Computed values

| formula | case | method | remark | thermochemical threshold energy at 0 K [eV] |
|---|---|---|---|---|
| gas-phase dissociative ionization e⁻ + GeCl3(NEt2) → GeCl2(NEt2)⁺ + Cl + 2 e⁻ | - | ωB97M-V//ωB97X-D3(BJ) | not checked against measurements | 11.00 |
| gas-phase ion-pair formation e⁻ + cod → C8H11⁺ (SMILES [CH]1/C=C\CC/C=C\C1) + H⁻ + e⁻ | parent molecule: 1,5-cyclooctadiene | CCSD(T)//ωB97X-D3(BJ) | not checked against measurements | 9.77 |